{"compound": "trigonal ordered In0.25Ga0.5Al0.25P", "space_group": "P3m1, trigonal", "system": "thallium atom occupying an indium lattice site (Tl(In)), 1 out of 4", "method": "GAM", "computed maximum bandgap in the neighbourhood of the Fermi energy [eV]": 1.379, "computed E_gap (HOMO-LUMO) [eV]": 1.379}
{"compound": "Ta3Mo5", "space_group": "P4/mmm", "system": "neutral Ta-on-Mo antisite (next to 8 Mo), 32-atom cell, Ta-rich", "method": "PBEsol", "formation energy E_f [eV]": -0.48}
{"compound": "tetragonal WZrO4", "space_group": "I4_1/amd, tetragonal", "system": "niobium atom occupying a zirconium lattice site (Nb(Zr)), 1 out of 4", "method": "LDA", "remark": "doubtful: it includes the strain energy of another functional's geometry", "substitution energy E_sub [eV]": 3.07}
{"compound": "YSeO3F", "space_group": "P21/m", "system": "(010) surface, 14.0 Å film", "method": "rev-vdW-DF2", "valence band maximum below the vacuum level [eV]": 6.81}